Task: estimate the ωB97M-V/SMD//B3LYP-D4 with 12 explicit outer waters and a learned potential's vibrations result for the aqueous conversion of [Zn(C7H3NO4)(H2O)3] (octahedral, singlet, ligand bound by 2 carboxyl O and 1 ring N) to [Zn(C7H3NO4)(H2O)2] (trigonal bipyramidal, singlet, ligand bound by 2 carboxyl O and 1 ring N) (balanced by liquid water; ligand, in any protonation state: dipicolinate) (remark: not checked against measurements; unsure by about 10 kJ/mol).
Answer: standard Gibbs free energy change at 25 °C 7.0 kJ mol⁻¹

Task: estimate the PBE0-D3(BJ)/SMD//B3LYP-D4 with no outer waters result for the aqueous conversion of [La(C3H2O4)(OH)(H2O)6] (distorted dodecahedral, singlet, ligand bound by 1 carboxyl O) to [La(C3H2O4)(OH)(H2O)3] (octahedral, singlet, ligand bound by 2 carboxyl O) (balanced by liquid water; ligand, in any protonation state: malonate) (remark: not checked against measurements).
Answer: standard Gibbs free energy change at 25 °C -5.0 kJ mol⁻¹

Q: What does PBE0-D3(BJ)/SMD//B3LYP-D4 with no outer waters give for the aqueous conversion of [Au(C3H2O4)(OH)(H2O)] (square planar, singlet, ligand bound by 2 carboxyl O) to [Au(C3H3O4)(OH)2] (square planar, singlet, ligand bound by 2 carboxyl O, protonated at carboxyl O) (balanced by liquid water; ligand, in any protonation state: malonate) (remark: not checked against measurements)?
A: The standard Gibbs free energy change at 25 °C is 14.9 kJ mol⁻¹.

Task: estimate the ωB97M-V/SMD//B3LYP-D4 with no outer waters result for the aqueous conversion of [Y(H3SiO4)2(H2O)6]⁺ (dodecahedral, singlet, ligand bound by 2 O, protonated at O ×6) to [Y(H3SiO4)2(H2O)5]⁺ (pentagonal bipyramidal, singlet, ligand bound by 2 O, protonated at O ×6) (balanced by liquid water; ligand, in any protonation state: silicate) (remark: not checked against measurements).
Answer: standard Gibbs free energy change at 25 °C 2.4 kJ mol⁻¹